Computed values

FeIr3 (#221), Au substitutional on Fe (Au_{Fe}), 1/8 substitution / PBEsol (remark: doubtful) / a: 3.776 Å / mean dopant-site bond length (CN = 12): 2.738 Å / lattice volume change on a per-atom basis: 2.699 %